OH-terminated amorphous HfO2 (6.7 OH nm⁻²), reaction HfCl4 → HfCl3* + Cl* at a full inhibitor layer of methanethiol (bound by MeSH + OH* → CH3S* + H2O; 3.3 per nm²), 1.19 nm² periodic slab, gas held at 10 Pa / transition-state theory on r2SCAN+rVV10 (remark: not checked against measurements; from a constrained structure, not a true saddle; one patch of a glass that a learned potential made; the constraint may raise the top; the product can fall back, so it assumes a further step that takes 1 s; with estimated vibrations) / log10 of the net rate per site in s⁻¹, ignoring competing reactions (150 °C) -0.6 / log10 of the net rate per site in s⁻¹, ignoring competing reactions (250 °C) -0.5 / log10 of the net rate per site in s⁻¹, ignoring competing reactions (350 °C) -1.9